{"formula": "a-In–Ga–Zn–O with cation ratio In:Ga:Zn = 1:4:1", "case": "O atom (bonded to 2 Ga and 2 Zn at 1.91 to 2.07 Å), defect-free, quenched sample 5", "xc": "LAK on r2SCAN geometries", "remark": "such values missed their lab check; a learned potential made the glass", "oxygen-17 quadrupolar coupling C_Q [MHz]": 4.14}
{"formula": "amorphous In-Ga oxide (In:Ga = 1:5)", "case": "O atom (neighbours Ga at 1.83 Å (which has 4 O), Ga at 1.89 Å (4 O), Ga at 2.14 Å (5 O); 1.45 Å from the defect) at an O vacancy (charge +2; the missing O was bonded to 1 In and 2 Ga; nearest metals Ga at 1.7 Å, Ga at 2.3 Å, In at 2.5 Å, Ga at 3.0 Å and Ga at 3.2 Å)", "xc": "r2SCAN", "remark": "such values missed their lab check; a learned potential made the glass", "oxygen-17 quadrupolar coupling C_Q [MHz]": 5.85, "EFG tensor asymmetry": 0.76}
{"formula": "a-In-Ga-O (cation ratio In:Ga = 1:2)", "case": "O atom (bonded to 1 In and 2 Ga at 1.84 to 2.21 Å), defect-free, quenched sample 5", "xc": "LAK on r2SCAN geometries", "remark": "such values missed their lab check; a learned potential made the glass", "oxygen-17 quadrupolar coupling C_Q [MHz]": 5.77}
{"formula": "a-In-Ga-O (cation ratio In:Ga = 3:1)", "case": "O atom (bonded to 2 In and 1 Ga at 1.88 to 2.14 Å), defect-free, quenched sample 6", "xc": "r2SCAN with semicore states", "remark": "such values missed their lab check; a learned potential made the glass", "oxygen-17 quadrupolar coupling C_Q [MHz]": 4.62}
{"formula": "a-In–Ga–Zn–O with cation ratio In:Ga:Zn = 3:2:1", "case": "O atom (bonded to 2 In, 1 Ga and 1 Zn at 1.98 to 2.25 Å), defect-free, quenched sample 5", "xc": "LAK on r2SCAN geometries", "remark": "such values missed their lab check; a learned potential made the glass; the sign means little, as η is near 1", "oxygen-17 quadrupolar coupling C_Q [MHz]": -1.78}
{"formula": "amorphous In-Zn oxide (In:Zn = 5:1)", "case": "O atom (bonded to 4 In; 3.49 Å from the defect) at interstitial H (charge +1; as a hydroxyl; nearest metals Zn at 2.5 Å, Zn at 2.5 Å, In at 2.7 Å, In at 2.7 Å and In at 2.8 Å)", "xc": "HSE06 on r2SCAN geometries", "remark": "such values missed their lab check; a learned potential made the glass", "oxygen-17 quadrupolar coupling C_Q [MHz]": 2.25}
{"formula": "a-In–Ga–Zn–O with cation ratio In:Ga:Zn = 1:1:4", "case": "O atom (bonded to 4 Zn; 3.47 Å from the defect) at an O vacancy (charge 0; the missing O was bonded to 1 In and 2 Zn; nearest metals Zn at 1.6 Å, Zn at 1.7 Å, In at 1.8 Å, Zn at 2.8 Å and In at 3.0 Å)", "xc": "HSE06 on r2SCAN geometries", "remark": "such values missed their lab check; a learned potential made the glass", "oxygen-17 quadrupolar coupling C_Q [MHz]": -0.97}
{"formula": "amorphous-phase Ga2O3", "case": "O atom (bonded to 3 Ga at 1.86 to 1.90 Å) (the 4th highest in coupling of 4 such), defect-free, quenched sample 7", "xc": "LAK on r2SCAN geometries", "remark": "such values missed their lab check; a learned potential made the glass", "oxygen-17 quadrupolar coupling C_Q [MHz]": 5.05}
{"formula": "a-In-Ga-O (cation ratio In:Ga = 2:1)", "case": "O atom (bonded to 2 In and 2 Ga; to 3 In and 2 Ga without the defect; 3.24 Å from the defect) at an O vacancy holding two H (charge 0; as two H on metals; the missing O was bonded to 2 In and 2 Ga; nearest metals Ga at 2.0 Å, Ga at 2.0 Å, In at 2.6 Å, In at 2.6 Å and Ga at 3.5 Å)", "xc": "HSE06 on r2SCAN geometries", "remark": "such values missed their lab check; a learned potential made the glass; the sign means little, as η is near 1", "oxygen-17 quadrupolar coupling C_Q [MHz]": 2.74}
{"formula": "a-In-Zn-O (cation ratio In:Zn = 1:3)", "case": "O atom (bonded to 1 In and 3 Zn; to 2 In and 2 Zn without the defect; 3.20 Å from the defect) at an O vacancy holding one H (charge +1; as H on metal; the missing O was bonded to 1 In and 3 Zn; nearest metals Zn at 2.0 Å, Zn at 2.1 Å, In at 2.4 Å, Zn at 2.8 Å and Zn at 3.4 Å)", "xc": "HSE06 on r2SCAN geometries", "remark": "such values missed their lab check; a learned potential made the glass", "oxygen-17 quadrupolar coupling C_Q [MHz]": -1.74}
{"formula": "a-Ga-Zn-O (cation ratio Ga:Zn = 2:1)", "case": "O atom (bonded to 3 Ga; 3.51 Å from the defect) at an O vacancy (charge 0; the missing O was bonded to 3 Ga; nearest metals Ga at 1.4 Å, Ga at 2.2 Å, Ga at 2.8 Å, Zn at 3.3 Å and Ga at 3.3 Å)", "xc": "LAK on r2SCAN geometries", "remark": "such values missed their lab check; a learned potential made the glass", "oxygen-17 quadrupolar coupling C_Q [MHz]": 5.73}
{"formula": "a-In-Ga-O (cation ratio In:Ga = 1:1)", "case": "O atom (neighbours Ga at 1.86 Å (which has 4 O), Ga at 1.95 Å (6 O), In at 2.09 Å (6 O); 2.39 Å from the defect) at interstitial H (charge -1; as H on metal; nearest metals Ga at 1.5 Å, In at 2.0 Å, In at 2.8 Å, Ga at 3.1 Å and In at 3.5 Å)", "xc": "LAK on r2SCAN geometries", "remark": "such values missed their lab check; a learned potential made the glass; usually not the lowest form at this charge", "oxygen-17 quadrupolar coupling C_Q [MHz]": 5.21, "EFG tensor asymmetry": 0.22}
{"formula": "amorphous Ga-Zn oxide (Ga:Zn = 5:1)", "case": "O atom (bonded to 3 Ga at 1.84 to 1.98 Å), defect-free, quenched sample 4", "xc": "LAK on r2SCAN geometries", "remark": "such values missed their lab check; a learned potential made the glass", "oxygen-17 quadrupolar coupling C_Q [MHz]": 4.97}
{"formula": "amorphous InGaZnO4", "case": "O atom (bonded to 2 In, 1 Ga and 1 Zn; 3.37 Å from the defect) at interstitial H (charge +1; as a hydroxyl; nearest metals Ga at 2.3 Å, In at 2.5 Å, Zn at 2.5 Å, In at 2.8 Å and In at 3.4 Å)", "xc": "LAK on r2SCAN geometries", "remark": "such values missed their lab check; a learned potential made the glass; includes a lasting rearrangement of the glass; the sign means little, as η is near 1", "oxygen-17 quadrupolar coupling C_Q [MHz]": -2.31}
{"formula": "a-In–Ga–Zn–O with cation ratio In:Ga:Zn = 1:1:2", "case": "O atom (bonded to 1 Ga and 3 Zn; 2.58 Å from the defect) at interstitial H (charge +1; as a hydroxyl; nearest metals Ga at 2.4 Å, Zn at 2.5 Å, Ga at 2.7 Å, Zn at 2.8 Å and In at 2.9 Å)", "xc": "HSE06 on r2SCAN geometries", "remark": "such values missed their lab check; a learned potential made the glass", "oxygen-17 quadrupolar coupling C_Q [MHz]": -2.13}
{"formula": "a-In–Ga–Zn–O with cation ratio In:Ga:Zn = 2:1:3", "case": "O atom (bonded to 4 Zn at 1.88 to 1.99 Å), defect-free, quenched sample 6", "xc": "LAK on r2SCAN geometries", "remark": "such values missed their lab check; a learned potential made the glass", "oxygen-17 quadrupolar coupling C_Q [MHz]": 1.53}
{"formula": "a-In-Zn-O (cation ratio In:Zn = 2:1)", "case": "O atom (bonded to 3 In and 1 Zn at 2.04 to 2.41 Å), defect-free, quenched sample 7", "xc": "r2SCAN with semicore states", "remark": "such values missed their lab check; a learned potential made the glass; the sign means little, as η is near 1", "oxygen-17 quadrupolar coupling C_Q [MHz]": -3.28}
{"formula": "a-In–Ga–Zn–O with cation ratio In:Ga:Zn = 2:3:1", "case": "O atom (bonded to 1 In, 2 Ga and 1 Zn at 1.98 to 2.45 Å), defect-free, quenched sample 6", "xc": "LAK on r2SCAN geometries", "remark": "such values missed their lab check; a learned potential made the glass", "oxygen-17 quadrupolar coupling C_Q [MHz]": -1.37}
{"formula": "a-In–Ga–Zn–O with cation ratio In:Ga:Zn = 1:3:6", "case": "O atom (bonded to 1 Ga and 2 Zn; to 1 Ga and 3 Zn without the defect; 2.73 Å from the defect) at an O vacancy (charge 0; the missing O was bonded to 1 Ga and 3 Zn; nearest metals Ga at 1.6 Å, Zn at 1.7 Å, Zn at 1.8 Å, Zn at 2.7 Å and Zn at 3.0 Å)", "xc": "HSE06 on r2SCAN geometries", "remark": "such values missed their lab check; a learned potential made the glass", "oxygen-17 quadrupolar coupling C_Q [MHz]": 3.37}
{"formula": "a-Ga-Zn-O (cation ratio Ga:Zn = 1:2)", "case": "O atom (bonded to 4 Zn; 3.39 Å from the defect) at an O vacancy (charge 0; the missing O was bonded to 1 Ga and 2 Zn; nearest metals Zn at 1.6 Å, Zn at 1.6 Å, Ga at 1.6 Å, Zn at 3.3 Å and Zn at 3.4 Å)", "xc": "LAK on r2SCAN geometries", "remark": "such values missed their lab check; a learned potential made the glass", "oxygen-17 quadrupolar coupling C_Q [MHz]": 1.53}
{"formula": "a-In-Zn-O (cation ratio In:Zn = 1:1)", "case": "O atom (bonded to 3 In and 1 Zn; 3.03 Å from the defect) at an O vacancy (charge 0; the missing O was bonded to 2 In and 2 Zn; nearest metals In at 1.7 Å, In at 2.0 Å, Zn at 2.1 Å, Zn at 2.5 Å and In at 3.6 Å)", "xc": "LAK on r2SCAN geometries", "remark": "such values missed their lab check; a learned potential made the glass", "oxygen-17 quadrupolar coupling C_Q [MHz]": 2.20}
{"formula": "a-In–Ga–Zn–O with cation ratio In:Ga:Zn = 2:1:2", "case": "O atom (bonded to 1 In and 3 Zn; 3.85 Å from the defect) at interstitial H (charge -1; as a hydroxyl; nearest metals Zn at 2.5 Å, In at 2.8 Å, In at 3.0 Å, In at 3.1 Å and Zn at 3.2 Å)", "xc": "HSE06 on r2SCAN geometries", "remark": "such values missed their lab check; a learned potential made the glass; metals trap two of the electrons, and in HSE06 such forms are almost never as stable as charge +1", "oxygen-17 quadrupolar coupling C_Q [MHz]": 3.36}
{"formula": "a-In–Ga–Zn–O with cation ratio In:Ga:Zn = 3:1:1", "case": "O atom (neighbours In at 2.12 Å (which has 5 O), In at 2.16 Å (5 O), In at 2.20 Å (6 O), In at 2.24 Å (5 O); 2.73 Å from the defect) at an O vacancy holding one H (charge -1; as H on metal; the missing O was bonded to 4 In; nearest metals In at 2.1 Å, In at 2.1 Å, In at 2.5 Å, In at 2.6 Å and In at 2.8 Å)", "xc": "r2SCAN", "remark": "such values missed their lab check; a learned potential made the glass; it may ionize in a larger cell; metals trap two of the electrons, and in HSE06 such forms are almost never as stable as charge +1", "oxygen-17 quadrupolar coupling C_Q [MHz]": -2.88, "EFG tensor asymmetry": 0.53}
{"formula": "a-Ga-Zn-O (cation ratio Ga:Zn = 1:5)", "case": "O atom (bonded to 1 Ga and 3 Zn; 3.22 Å from the defect) at interstitial H (charge +1; as a hydroxyl; nearest metals Zn at 2.5 Å, Zn at 2.5 Å, Zn at 2.6 Å, Zn at 2.8 Å and Zn at 2.9 Å)", "xc": "HSE06 on r2SCAN geometries", "remark": "such values missed their lab check; a learned potential made the glass; includes a lasting rearrangement of the glass", "oxygen-17 quadrupolar coupling C_Q [MHz]": 1.95}